| compound | symmetry | case | functional | ab-plane electron-phonon resistivity at 300 K [μΩ·cm] | 300 K lattice-scattering resistivity along c [μΩ·cm] | electron-phonon interaction constant lambda | electronic MFP λe (T = 300 K) [nm] |
|---|---|---|---|---|---|---|---|
| MgScAuPt | P4mm | on the lattice of MgScIrPt | DFT-PBEsol | 12.54 | 11.96 | 0.429 | 8.426 |